PET-OMat-S (machine-learned potential) gives CuNb in Pm-3m an elastic modulus C<sub>11</sub> of 135.1 GPa, an elastic modulus C<sub>12</sub> of 171.1 GPa and an elastic modulus C<sub>44</sub> of 61.43 GPa.

PBEsol+DMFT predicts that SrTiNiAs<sub>2</sub> in I-4m2 has a maximum dynamically screened moment of a d shell in the paramagnetic state of 0.071 Bohr magnetons, a largest instantaneous d-shell magnetic moment of 1.620 Bohr magnetons and a m*/m<sub>band</sub> of 1.300.